DFT results

formula & case & method & remark & result \\
\hline
oxygen vacancy near the a-SiO$_2$/a-InGaZnO$_4$ interface (model 2) & d$_{int}$ = 0.5 Å (in a-InGaZnO$_4$, from interface #2) & TASK & one site in one model; the glass itself may hold the carrier; the defect moves or rebonds away from this site; a lower structure may be missing; the same calculation in HSE06 missed its lab check & E$_t$ − E$_v$ (+2/0), a-InGaZnO$_4$ 1.98 eV \\
interstitial F near the interface of amorphous Al2O3 on amorphous InGaZnO4 & 6.3 Å into the amorphous InGaZnO4 from interface 2, bonded to 2 In at charge +1, bonded to 2 In + 1 Zn at charge -1 & HSE06 & one site in one model; includes a wider rearrangement of the stack; involves a charge at which the stack's own anions bond to each other; the defect moves or rebonds away from this site; not converged with the cell's size; its depth differs with its charge; this method missed its lab check & E$_t$ − E$_v$ (+1/-1), a-InGaZnO$_4$ 1.38 eV; trap level (+1/-1) below E$_C$ of a-InGaZnO$_4$ 1.25 eV; E$_t$ − E$_v$ (+1/-1), a-Al$_2$O$_3$ 1.31 eV; trap level (+1/-1) below E$_C$ of a-Al$_2$O$_3$ 4.13 eV \\